DFT results

Sr3W2N6 (I4/mmm) | r2SCAN meta-GGA | W 5d orbital occupancy per atom: 3.6 | normalized first moment of the occupied W 5d projected density of states about E_F: -4.95 eV | N 2p orbital occupancy per atom: 4.3 | normalized first moment of the occupied N 2p projected density of states about E_F: -3.56 eV
BaMgAg4Zn2 (R-3m) | r2SCAN meta-GGA | ρλ product along the least favorable axis: 24.0 ×10⁻¹⁶ Ω m²